According to r2SCAN, NbMoN2 [Pmc21] has a formation energy per atom of -0.88 eV atom⁻¹. According to HSE06, Ti3Te [Cmcm] has a computed band-gap energy of 0.00 eV.